Calculated properties

Compound, Symmetry, Method, Net magnetic moment [μB/atom]
orthorhombic AsCaCs, "Pnma, orthorhombic", r2SCAN+rVV10, 0.0